First-principles data

low-density a-InGaZnO4 model with ρ = 4.75 g·cm⁻³, Ga atom (bonded to 4 O; 3.48 Å from the defect) at an O vacancy (charge +2; the missing O was bonded to 2 In and 1 Ga; nearest metals Ga at 1.7 Å, In at 2.5 Å, In at 2.7 Å, Zn at 3.1 Å and In at 3.4 Å) by LAK on r2SCAN geometries (remark: such values missed their lab check; a learned potential made the glass) → NQCC C_Q for Ga-71 19.8 MHz
amorphous Ga-Zn oxide (Ga:Zn = 2:1), Ga atom (bonded to 4 O at 1.80 to 1.87 Å), defect-free, quenched sample 2 by r2SCAN with semicore states (remark: such values missed their lab check; a learned potential made the glass) → NQCC C_Q for Ga-71 -16.4 MHz
amorphous In-Ga-Zn-O (In:Ga:Zn = 1:4:1), Ga atom (bonded to 4 O; 3.96 Å from the defect) at an O vacancy (charge 0; the missing O was bonded to 3 Ga; nearest metals Ga at 1.6 Å, Ga at 1.7 Å, Ga at 2.4 Å, Ga at 2.8 Å and Ga at 3.2 Å) by r²SCAN (remark: such values missed their lab check; a learned potential made the glass) → NQCC C_Q for Ga-71 23.2 MHz, quadrupolar asymmetry parameter η_Q 0.55
amorphous Ga2O3, Ga atom (bonded to 5 O at 1.89 to 2.11 Å), defect-free, melt-quenched sample 3 by r²SCAN (remark: such values missed their lab check; a learned potential made the glass) → NQCC C_Q for Ga-71 18.1 MHz, quadrupolar asymmetry parameter η_Q 0.77
amorphous In-Ga-Zn-O (In:Ga:Zn = 4:2:3), Ga atom (bonded to 4 O at 1.81 to 1.92 Å) (the higher in coupling of 2 such), defect-free, melt-quenched sample 4 by HSE06 on r2SCAN geometries (remark: such values missed their lab check; a learned potential made the glass) → NQCC C_Q for Ga-71 21.0 MHz
amorphous In-Ga-Zn oxide (In:Ga:Zn = 2:1:1), Ga atom (bonded to 4 O at 1.82 to 1.90 Å), defect-free, quenched sample 4 by r2SCAN with semicore states (remark: such values missed their lab check; a learned potential made the glass) → NQCC C_Q for Ga-71 23.2 MHz
amorphous In-Ga-Zn oxide (In:Ga:Zn = 2:2:1), Ga atom (bonded to 4 O; 3.67 Å from the defect) at interstitial H (charge -1; as H on metal; nearest metals Zn at 1.8 Å, In at 1.8 Å, Ga at 2.5 Å, Ga at 3.1 Å and In at 3.2 Å) by LAK on r2SCAN geometries (remark: such values missed their lab check; a learned potential made the glass; usually not the lowest form at this charge) → NQCC C_Q for Ga-71 13.6 MHz
amorphous In-Ga-Zn-O (In:Ga:Zn = 2:1:3), Ga atom (bonded to 4 O; 3.72 Å from the defect) at an O vacancy holding one H (charge +1; as H on metal; the missing O was bonded to 2 In, 1 Ga and 1 Zn; nearest metals In at 2.1 Å, In at 2.3 Å, Ga at 2.3 Å, Zn at 3.0 Å and Zn at 3.4 Å) by LAK on r2SCAN geometries (remark: such values missed their lab check; a learned potential made the glass) → NQCC C_Q for Ga-71 -19.5 MHz
a-Ga-Zn-O (cation ratio Ga:Zn = 1:1), Ga atom (bonded to 5 O; 2.39 Å from the defect) at interstitial H (charge -1; as a hydroxyl; nearest metals Ga at 2.4 Å, Zn at 2.4 Å, Ga at 2.7 Å, Ga at 2.8 Å and Ga at 2.8 Å) by r²SCAN (remark: such values missed their lab check; a learned potential made the glass; metals trap two of the electrons, and in HSE06 such forms are almost never as stable as charge +1; includes a lasting rearrangement of the glass) → NQCC C_Q for Ga-71 20.8 MHz, quadrupolar asymmetry parameter η_Q 0.16
a-In-Ga-O (cation ratio In:Ga = 1:5), Ga atom (bonded to 5 O; 3.99 Å from the defect) at an O vacancy holding one H (charge +1; as H on metal; the missing O was bonded to 3 Ga; nearest metals Ga at 2.0 Å, Ga at 2.2 Å, Ga at 2.7 Å, Ga at 3.0 Å and Ga at 3.3 Å) by HSE06 on r2SCAN geometries (remark: such values missed their lab check; a learned potential made the glass; includes a lasting rearrangement of the glass) → NQCC C_Q for Ga-71 27.3 MHz
amorphous In-Ga-Zn oxide (In:Ga:Zn = 1:3:2), Ga atom (bonded to 5 O; 3.42 Å from the defect) at an O vacancy holding one H (charge -1; as H on metal; the missing O was bonded to 1 In, 1 Ga and 2 Zn; nearest metals Zn at 1.4 Å, Ga at 1.6 Å, Zn at 2.3 Å, In at 2.4 Å and Ga at 3.4 Å) by r²SCAN (remark: such values missed their lab check; a learned potential made the glass; it may ionize in a larger cell; metals trap two of the electrons, and in HSE06 such forms are almost never as stable as charge +1) → NQCC C_Q for Ga-71 9.4 MHz, quadrupolar asymmetry parameter η_Q 0.79
a-In-Ga-O (cation ratio In:Ga = 1:2), Ga atom (bonded to 4 O; 2.94 Å from the defect) at an O vacancy holding one H (charge -1; as H on metal; the missing O was bonded to 4 Ga; nearest metals Ga at 1.7 Å, Ga at 2.0 Å, Ga at 2.2 Å, Ga at 2.2 Å and Ga at 3.3 Å) by r²SCAN (remark: such values missed their lab check; a learned potential made the glass; it may ionize in a larger cell; metals trap two of the electrons, and in HSE06 such forms are almost never as stable as charge +1) → NQCC C_Q for Ga-71 7.4 MHz, quadrupolar asymmetry parameter η_Q 0.62
amorphous Ga-Zn oxide (Ga:Zn = 5:1), Ga atom (bonded to 4 O at 1.79 to 1.88 Å), defect-free, quenched sample 1 by LAK on r2SCAN geometries (remark: such values missed their lab check; a learned potential made the glass; the sign means little, as η is near 1) → NQCC C_Q for Ga-71 -15.8 MHz
amorphous In-Ga-Zn-O (In:Ga:Zn = 1:2:1), Ga atom (bonded to 5 O; to 4 O without the defect; 3.26 Å from the defect) at an O vacancy (charge +2; the missing O was bonded to 3 Ga; nearest metals Ga at 2.5 Å, Ga at 2.7 Å, Ga at 3.3 Å, Zn at 3.3 Å and Zn at 3.4 Å) by LAK on r2SCAN geometries (remark: such values missed their lab check; a learned potential made the glass; includes a lasting rearrangement of the glass) → NQCC C_Q for Ga-71 22.8 MHz
amorphous In-Ga-Zn-O (In:Ga:Zn = 3:2:1), Ga atom (bonded to 4 O at 1.82 to 1.88 Å), defect-free, melt-quenched sample 1 by LAK on r2SCAN geometries (remark: such values missed their lab check; a learned potential made the glass) → NQCC C_Q for Ga-71 -18.9 MHz
amorphous In-Ga-Zn-O (In:Ga:Zn = 1:1:2), Ga atom (bonded to 4 O; 3.69 Å from the defect) at an O vacancy (charge 0; the missing O was bonded to 2 Ga and 1 Zn; nearest metals Ga at 1.6 Å, Ga at 1.6 Å, Zn at 2.4 Å, Zn at 3.2 Å and Zn at 3.6 Å) by HSE06 on r2SCAN geometries (remark: such values missed their lab check; a learned potential made the glass) → NQCC C_Q for Ga-71 12.2 MHz